Calculated properties

r2SCAN molecular dynamics run on reconstructed m-HfO₂(001) (initially bare) with 2.8 per nm² of O→2 F substitutions, recoil ejection of Hf from the surface, θ = 0° kick along the outward normal to Hf, anchored by 4 Hf-O and 2 Hf-F bonds, 1.21 Å below the highest atom, 1.06 nm² cell, 0 K (remark: not checked against measurements; may be off, as the trajectory didn't conserve energy well; it passes close to another atom) finished: threshold recoil energy (at which the Hf leaves as HfF2O) = 16.9 eV
r2SCAN+rVV10 + harmonic transition-state theory on rescaled r2SCAN geometries and vibrations run on TaB₂ (space group P6/mmm), Fᵢ migration, (001) in-plane, fastest direction overall, F₂ gas at 1 bar, extrapolated from infinite dilution assuming no compound forms (remark: not checked against measurements; the real crystal is probably full of vacancies, unlike this ideal one) finished: log10 of the permeability in atoms/(m s) (100 °C) = -30.9, log10 of the permeability in atoms/(m s) (400 °C) = -9.3, log10 of the permeability in atoms/(m s) (800 °C) = 0.8
harmonic transition-state theory on optB88-vdW//rev-vdW-DF2 run on the reaction WOF* → WF* + O* on Si-terminated tetragonal WSi2(112) precovered with 9.6 O per nm², 1.24 nm² cell (remark: the same calculation in rev-vdW-DF2 missed its lab check on clean surfaces' barriers; the surface itself rearranges; the layer rearranges into a lower form than its reference; an adsorbed state may be short-lived; the layer has a lower arrangement that the search missed; the barrier may be too high, as the path starts above the reactants' lowest state; the saddle has no imaginary mode on a rigid slab; the layer rearranges into a higher form than its reference, and a lower one may exist; the search may have missed a lower arrangement of the layer; may include a further rebuilding of the surface; the barrier may be too low, as DFT didn't follow the whole path) finished: log10 of the backward rate constant in s⁻¹ (300 °C, per site at unit coverages) = -6.1
ωB97M-V//r2SCAN+rVV10 run on fluorine-terminated m-ZrO₂(1̄11) with a F surface density of 18.0 nm⁻², reaction ZrCl4* → Zr vacancy + ZrCl4(g) at a top Zr atom (originally bonded to 6 F; already out on the surface, 6.4 Å from its lattice site), with surface reconstruction, 1.33 nm² surface cell (remark: not checked against measurements; a state may be metastable; the surface has many rebuilt forms, and lower ones may exist; the surface is metastable, as it has a lower form) finished: desorption energy of the etch product = 2.18 eV
RPBE on rescaled PBEsol geometries run on Cu (space group Fm-3m), solute Zn on the (111) surface, unreconstructed, with the B step (close-packed, with a triangular microfacet), on the vicinal (332) surface with terraces 11.7 Å wide, one Zn per 7.6 Å of step (remark: the same calculation in r2SCAN+rVV10 missed its lab check; sensitive to the k-mesh; the binding is too near zero to tell its sign) finished: binding energy to the step (from its best terrace site to its best step site, positive if it gathers at steps) = 0.05 eV, change in the step energy per length (on moving the Zn from the terrace to the step) = -6 meV/Å, log10 of the ratio of its best step site's occupancy to its best terrace site's (dilute Boltzmann estimate at 25 °C) = 0.9, log10 of the ratio of its best step site's occupancy to its best terrace site's (dilute Boltzmann estimate at 200 °C) = 0.5, log10 of the ratio of its best step site's occupancy to its best terrace site's (dilute Boltzmann estimate at 400 °C) = 0.4
RPBE ΔSCF on r2SCAN+rVV10 geometries run on bare RuAl(110), surface Ru atom (bonded to 6 Al and 4 Ru, and to 2 C of the adsorbate; 0.2 Å above the adsorbate-free surface's top heavy atom; one of 2 alike) beside intact adsorbed phenol, coverage 1.00 per nm² (remark: its lab check passed, but had no case like this) finished: core-level Ru 3d5/2 binding-energy shift (relative to the substrate's own line) = 0.21 eV
RPBE//rev-vdW-DF2 run on Mo(NH₃)P(PF₃)₄* → Mo(NH₃)(PF₃)₄* + P* on the Mo/N-terminated β-Mo₂N(001) surface finished: activation barrier from the adsorbed reactant = 0.89 eV
r²SCAN run on ZrO₂ (space group P2₁/c), cleavage fracture on (010) planes, baddeleyite polymorph, lattice parameters a < b < c, monoclinic angle 99°, split between atomic planes spaced by 0.08 Å to give two oxygen-terminated surfaces (remark: on a k-mesh that may miss the band edges) finished: calculated band gap (at a rigid opening of 0.15 Å) = 4.04 eV, calculated band gap (at a rigid opening of 0.3 Å) = 3.83 eV, calculated band gap (at a rigid opening of 0.45 Å) = 3.56 eV, calculated band gap (at a rigid opening of 0.56 Å) = 3.37 eV, calculated band gap (at a rigid opening of 0.6 Å) = 3.31 eV, calculated band gap (at a rigid opening of 0.8 Å) = 3.04 eV
binary-encounter-Bethe (BEB) theory on G0W0 levels//ωB97X-D3(BJ) run on gaseous ReOBr, name: bromooxorhenium (remark: not checked against measurements) finished: electron-impact ionization rate coefficient (Maxwellian electrons, kT = 2 eV) = 5.1e-16 m³/s, electron-impact ionization rate coefficient (Maxwellian electrons, kT = 3 eV) = 3.5e-15 m³/s, electron-impact ionization rate coefficient (Maxwellian electrons, kT = 5 eV) = 2e-14 m³/s, electron-impact ionization rate coefficient (Maxwellian electrons, kT = 10 eV) = 9e-14 m³/s
HISS run on wurtzite GaN (space group P6₃mc), Be(Ga)–Ca(Ga) pair, spin state with total moment 1 μB for defect charge +1 and 0 μB for defect charge 0 (remark: such values missed their lab check) finished: vertical emission energy if radiative (electron capture at charge +1) = 2.05 eV, vertical photoionization energy (hole release from charge +1) = 2.01 eV
rev-vdW-DF2 run on TS geometry for migration of atomic silicon into Rh(110), θ = 1.6 Si atoms nm⁻², between the preferred surface site and the preferred subsurface site 2.15–4.3 Å deep (remark: a whole plane shifted sideways, so it may depend on the slab's size; the saddle leads to a state with a displaced host atom) finished: height of Si above the clean surface's top atoms = -3.38 Å, distance from Si to the nearest Rh = 2.19 Å, Bader charge of Si = 1.47 e
r2SCAN+rVV10//rev-vdW-DF2 run on splitting of adsorbed COOH into adsorbed CO₂ and one hydrogen adatom on the silicon-terminated (210) face of HfSi (axis lengths b < c < a) (remark: not checked against measurements) finished: reaction energy (each species adsorbed separately) = -0.70 eV
harmonic transition-state theory on r2SCAN+rVV10//rev-vdW-DF2 run on elementary step Al(CH₃)₃* → Al(CH₃)₂* + CH₃* on the Ru(0001) surface precovered by acetylacetonate (2.5 per nm²), 1.59 nm² cell, acac: acetylacetonate (remark: the same calculation in rev-vdW-DF2 missed its lab check on clean surfaces' barriers; an adsorbed state may be short-lived; the barrier may be too low, as DFT didn't follow the whole path; the saddle is mainly another motion than the bond's breaking; may be too fast, as any rise to the separated fragments isn't counted) finished: log10 of the forward rate constant in s⁻¹ (200 °C) = 10.0, log10 of the forward rate constant in s⁻¹ (300 °C) = 10.3, log10 of the forward rate constant in s⁻¹ (400 °C) = 10.6
r²SCAN run on Ti:ZrO₂ in the antipolar Pbca phase, 12.5 cation% Ti, on a (111) polar-phase template at -2% epitaxial strain, in its own energetically favored orientation, one Zr₂₈Ti₄O₆₄ quasirandom configuration (remark: not checked against measurements) finished: shortest edge of the pseudocubic cell = 4.973 Å, middle edge of the pseudocubic cell = 5.033 Å, longest edge of the pseudocubic cell = 5.215 Å
CCSD(T)//ωB97X-D3(BJ) run on gas-phase dissociative ionization e⁻ + BCl2(acac) → BCl(acac)⁺ + Cl + 2 e⁻, acac: acetylacetonato (remark: not checked against measurements) finished: thermochemical threshold energy at 0 K = 9.52 eV
r²SCAN run on amorphous SiO₂ with 1.4 free OH groups per nm², one impact of a neutral 25 eV Xe atom, at normal incidence, lateral offsets 0.34 Å from O (0.6 Å down from the top) and 1.46 Å from Si (1.2 Å down from the top), surface at 0 K (remark: not checked against measurements; a longer run might end differently; one trajectory, not a mean; a learned potential made the glass) finished: lasting energy change (of the relaxed slab holding the Xe and whatever left it, at rest, over the untouched slab and the free projectile) = -0.03 eV
harmonic transition-state theory on r2SCAN+rVV10//rev-vdW-DF2 run on bond cleavage in CH₃CH₂OH* yielding CH₃CHOH* and H* on the (111) facet of Ir after preadsorption of 1.9 C5H4Et per nm², lateral cell area: 1.61 nm² (remark: the same calculation in rev-vdW-DF2 missed its lab check on clean surfaces' barriers; any barrier to entering the layer is left out) finished: log10 of the reaction probability per collision from the gas (300 °C, if the layer doesn't block it) = -1.6
optB86b-vdW on r2SCAN geometries run on IrSi (space group Pnma), Cr on Si's site, rich limits set by the pure elements or spontaneous vacancies, ignoring other compounds (remark: not checked against measurements) finished: solution energy (Ir-rich, Cr from bulk Cr) = 1.16 eV, solution energy (Si-rich, Cr from bulk Cr) = 2.45 eV
r²SCAN run on wurtzite AlN (space group P63mc), vacancy of Al next to interstitial H, charge -1, C1 but nearly Cs symmetry, local vibrational mode: the highest of 3, mainly a stretch of N-H finished: harmonic wavenumber = 3272 cm-1, harmonic wavenumber (D in place of the defect's H) = 2389 cm-1, harmonic wavenumber (¹⁵N in place of ¹⁴N at an N 1.03 Å from the defect's H) = 3265 cm-1
r²SCAN run on H at an interstitial site near the interface between (112̄0)-oriented 4H-SiC and its SiO₂ overlayer, 1.5 Å deep in the 4H-SiC at interface 1, +1 charge state bonded to 1 C + 1 Si, -1 charge state bonded to 2 Si (remark: one site in one model; the same calculation in HSE06 missed its lab check) finished: transition level above valence band of 4H-SiC (+1/-1) = 1.59 eV
binary-encounter-Bethe (BEB) theory on G0W0 levels//ωB97X-D3(BJ) run on gaseous Al(vinyl)Cl, name: chloro(vinyl)aluminium (remark: not checked against measurements) finished: total electron-impact ionization cross section at 70 eV = 12.0 Å², total electron-impact ionization cross section at 100 eV = 11.3 Å², total electron-impact ionization cross section at 200 eV = 8.58 Å², total electron-impact ionization cross section at 500 eV = 4.85 Å², total electron-impact ionization cross section at 1000 eV = 2.89 Å²
r2SCAN-D4/SMD//B3LYP-D4 run on Ge–Si bond oxidation by peracetic acid in water (Ge(GeH₃)(SiH₃)(OH)–SiH₃ cluster model of SiGe), 3 extra explicit H2O, [etchant] = 1 M, multistep oxidation pathway (remark: this method missed its lab check; the vibrations don't confirm a saddle; ωB97M-V's barriers for Ge and SiGe are far above those from measured etch rates) finished: log10 of the Eyring rate per bond in s⁻¹ (25 °C, 1 mol/L of etchant) = 0.7
PBEsol on HSE06 geometries run on cubic Y₂O₃ (space group Ia3̄), F(O)–Zr(Y) pair, charge -1, spin 1/2, on the Y site with 6 O at a mean 2.28 Å, about C1 symmetry, nucleus: Y with 6 O at 2.24 to 2.39 Å, 3.77 Å from the atom with the most spin (remark: hardly checked against measurements for such a metal; the orbital term is left out, and may be large; the isotropic part lacks core polarization) finished: isotropic ⁸⁹Y hyperfine coupling a = -28.2 MHz, axial ⁸⁹Y hyperfine coupling b (A∥ = a + 2b) = -2.81 MHz
harmonic transition-state theory on optB88-vdW//rev-vdW-DF2 run on reaction Pt(MeCp)(CH3)3* + O* → Pt(MeCp)(CH2)(CH3)2* + OH* on Pt(111) (remark: the same calculation in rev-vdW-DF2 missed its lab check on barriers; an adsorbate's ring lies on the surface, and has nearly left its metal) finished: log10 of the backward rate constant in s⁻¹ (300 °C, per site at unit coverages) = -8.6
r2SCAN+rVV10 on rev-vdW-DF2 geometries run on clean tantalum (110) surface, ordered monolayer of the phosphonic acid C18H39O3P (R-PO(OH)2 → RPO3* + H2, R = octadecyl), molecular coverage 3.72 nm⁻², 2 per periodic cell (remark: this kind of calculation missed its lab check; such changes were mostly too negative) finished: change in work function on coating = -2.87 eV
r²SCAN run on amorphous In-Ga-Zn oxide (In:Ga:Zn = 3:2:1), O atom (bonded to 4 In; 2.55 Å from the defect) at interstitial H (charge -1; as a hydroxyl; nearest metals Ga at 2.5 Å, In at 2.7 Å, In at 2.9 Å, In at 2.9 Å and In at 3.0 Å) (remark: such values missed their lab check; a learned potential made the glass; it may ionize in a larger cell; metals trap two of the electrons, and in HSE06 such forms are almost never as stable as charge +1; includes a lasting rearrangement of the glass) finished: quadrupole coupling C_Q of ¹⁷O = -3.03 MHz, field-gradient asymmetry η = 0.18
PBEsol on HSE06 geometries run on α-Al₂O₃ (space group R3̄c), Ga(Al)–Cuᵢ pair, charge +3, spin 1, about C1 symmetry, nucleus: Cu with 6 O at 1.90 to 1.92 Å and 1 Al at 2.28 Å, part of the defect and with the most spin finished: net spin on the atom (in its Voronoi cell) = 0.869 electrons
ωB97X-D3(BJ) run on the reactant complex of the gas-phase abstraction Nb(CH3O)5 + O → Nb(CH3O)4(HCHO) + OH, triplet finished: C-H distance (bond that the reaction breaks) = 1.10 Å, C-H Mayer bond order (bond that the reaction breaks) = 0.97, O-H distance (bond that the reaction forms) = 2.71 Å, O-H Mayer bond order (bond that the reaction forms) = 0.00
r²SCAN run on amorphous In-Ga-Zn-O (In:Ga:Zn = 1:1:4), In atom (with a share of the trapped electrons; neighbours O at 2.08, 2.15, 2.24, 2.41 and 2.48 Å; nearest metal Ga at 2.58 Å; 1.77 Å from the defect) at an O vacancy with one H 4.2 Å away (charge -1; as H on metal; the missing O was bonded to 1 In and 3 Zn; the metals nearest to the vacant site are Ga at 1.5 Å, In at 1.8 Å, Zn at 2.5 Å, Zn at 2.6 Å and Zn at 3.3 Å) (remark: a learned potential made the glass; metals trap two of the electrons, and in HSE06 such forms are almost never as stable as charge +1) finished: gain of s electrons in the atom's sphere (relative to the same atom without the defect) = 0.09
r2SCAN+rVV10 run on orthorhombic Sb₂Se₃, Ta(Sb) center, at the 4c position, 5 × Se at ⟨d⟩ = 2.84 Å (remark: the spin is unsure) finished: unpaired electrons (charge +2) = 0.0, unpaired electrons (charge +1) = 1, unpaired electrons (charge 0) = 0.0, unpaired electrons (charge -2) = 0.0
r2SCAN+rVV10//rev-vdW-DF2 run on TiBr₄(ads) → TiBr₃(ads) + Br(ads) on TiSi₂(111) (C54 phase, Si termination, I precoverage 5.9 nm⁻²), lateral cell area: 1.36 nm² (remark: the same calculation in rev-vdW-DF2 missed its lab check on clean surfaces' barriers; the layer has a lower arrangement that the search missed; the layer rearranges into a higher form than its reference, and a lower one may exist; any barrier to entering the layer is left out; only an estimate, as no saddle converged) finished: energy of the transition state relative to the gas-phase reactant = -0.20 eV
transition-state theory on RPBE with r2SCAN+rVV10's prefactor run on isolated Mn atom adsorbed at the B-type ledge of Re(0001) (triangular microfacet geometry) (remark: the same calculation in r2SCAN+rVV10 missed its lab check on barriers; only a scale, as the barrier is under 3 kT) finished: rate per path of hopping on the terrace (100 °C) = 1.1e+11 s⁻¹, rate per path of hopping on the terrace (250 °C) = 2.4e+11 s⁻¹, rate per path of hopping on the terrace (400 °C) = 3.7e+11 s⁻¹